DFT results

DFT-r2SCAN run on Sc₂PdAg (P4/mmm), (100) face, PdAg termination above 2 Sc finished: WF = 4.15 eV
DFT-r2SCAN run on CaLaTi2O6 (Pmn21), (100) surface, ending in 2 O over 2 Ti finished: WF = 2.87 eV
DFT-r2SCAN run on BiSc₆S₄ (Cmcm), (001) face, half a layer of Sc termination above S, Sc, S and Sc finished: WF = 2.26 eV
DFT-r2SCAN run on BaPtAuSn2 (P4/nmm), (001) surface, ending in Pt over 2 Sn finished: WF = 4.85 eV
DFT-r2SCAN run on Zr3Ga2 (P4/mbm), (110) surface, ending in half a plane of Ga over Zr2Ga2 finished: WF = 4.27 eV
DFT-r2SCAN run on LuFe₂Si₂ (I4/mmm), (001) face, Si termination above 2 Fe finished: WF = 4.61 eV
DFT-r2SCAN run on SrZn₂AlGe (Imm2), (011) face, half a layer of Sr termination above Al finished: WF = 2.50 eV
DFT-r2SCAN run on Y₅MgZn₄ (P4/mmm), (100) face, 5 Y termination above MgZn₄ finished: WF = 3.04 eV
DFT-r2SCAN run on La6NiGa2 (P-62m), (11-20) surface, ending in La over 2 La finished: WF = 2.91 eV
DFT-r2SCAN run on EuNi₂P₄ (Fddd), (001) face, Eu termination above 2 P finished: WF = 2.74 eV
DFT-r2SCAN run on YCoSn (Pnma), (001) face, Y termination above Sn finished: WF = 2.30 eV
DFT-r2SCAN run on TiFe2Pt (P4/mmm), (001) surface, ending in TiPt over 2 Fe finished: WF = 4.43 eV
DFT-r2SCAN run on Y₃MgAgAu₂Ga₂ (Amm2), (010) face, half a layer of YMgAg termination above Ga finished: WF = 3.48 eV
DFT-r2SCAN run on V7Ge (Pm-3), (110) surface, ending in 2 V over VGe finished: WF = 3.98 eV
DFT-r2SCAN run on BaMg₂InGa (I4mm), (103) face, Mg termination above In finished: WF = 3.34 eV
r²SCAN+rVV10 run on Ti₂TeSe₆ (C2/m), (201̄) face, 3 Se termination above Ti₂Te finished: WF = 5.39 eV
DFT-r2SCAN run on Fe₅Al₂Si (I4/mmm), (101) face, half a layer of Fe termination above Fe and Al finished: WF = 4.21 eV
DFT-r2SCAN run on Y₂CuGe₆ (Amm2), (001) face, Y termination above Ge finished: WF = 2.44 eV
DFT-r2SCAN run on MoSi2-type Hf2Cu (I4/mmm), (001) surface, ending in half a plane of Cu over Hf finished: WF = 4.37 eV
DFT-r2SCAN run on Cu₂InSeS₂ (Cc), (010) face, InSe termination above CuS finished: WF = 5.18 eV
DFT-r2SCAN run on CaPt₃P (P4/nmm), (100) face, half a layer of CaPtP termination above 2 Pt finished: WF = 4.31 eV
DFT-r2SCAN run on Ni₃Ge₄ (C2/m), (010) face, Ni₃Ge₄ termination above Ni₃Ge₄ finished: WF = 4.79 eV
DFT-r2SCAN run on Li₂IrSi₃ (P6₃/mmc), (101̄1) face, Li termination above LiSi finished: WF = 3.85 eV
DFT-r2SCAN run on YRh₃B₂ (P6/mmm), (112̄1) face, Rh termination above YRh₂B₂ finished: WF = 4.17 eV
DFT-r2SCAN run on Ba₂AgTeO₆ (I4/m), (001) face, half a layer of Ba termination above O finished: WF = 3.37 eV
DFT-r2SCAN run on Hf₂ZrN₂ (R3̄m), (011̄2) face, Hf termination above N finished: WF = 3.57 eV
DFT-r2SCAN run on UCu₄Ag (F4̄3m), (111) face, half a layer of Ag termination above 3 Cu finished: WF = 4.23 eV
DFT-r2SCAN run on La₂Y₃Si₄ (P2₁/c), (100) face, Si termination above La finished: WF = 4.08 eV
DFT-r2SCAN run on YIrIn₅ (P4/mmm), (001) face, YIn termination above 2 In finished: WF = 3.62 eV
DFT-r2SCAN run on Tb₃Ru₂Ge₃ (Cmcm), (001) face, Tb termination above Ru finished: WF = 3.02 eV
DFT-r2SCAN run on LaAu (Cmcm), (110) face, Au termination above La finished: WF = 3.55 eV
DFT-r2SCAN run on Mg₂ZnIn (P4/mmm), (001) face, Mg termination above Zn finished: WF = 3.41 eV